ferroelectric orthorhombic zirconium dioxide(100) surface, 7.9 Å thick layer
functional: DFT-PBEsol
remark: doubtful: a label or description may not fit the structure that was computed
ionization potential: 7.35 eV

BiNa$_3$O$_4$(100) surface [I-42m], 5.2 Å thick layer
functional: DFT (LDA)
ionization potential: 5.77 eV

Na$_3$HF$_2$(001) surface [C2/m], 19.0 Å thick layer
functional: HSE06@PBE
ionization potential: 5.44 eV

GaInO$_3$(0001) surface [R-3], 4.8 Å thick layer
functional: DFT-PBE
ionization potential: 5.29 eV